Calculations on bis(ethylcyclopentadienyl)ruthenium adsorbed on a full inhibitor layer of (dimethylamino)dimethyl(3,3,3-trifluoropropyl)silane (bound by SiMe2(C2H4CF3)(NMe2) + H* → SiC5H10F3* + C2H7N; 2.1 per nm²) on amorphous SiO2 film surface with an areal OH density of 4.1/nm² (1.45 nm² supercell) with r2SCAN+rVV10 (remark: one patch of a glass that a learned potential made; the slab has a lower form) yield a closest H···F contact, H of the molecule to F of an inhibitor of 2.42 Å, a height of the precursor's Ru relative to the undisturbed layer's topmost non-H atom of -0.6 Å and a net charge of the adsorbed molecule by Bader charge analysis of 0.04 e.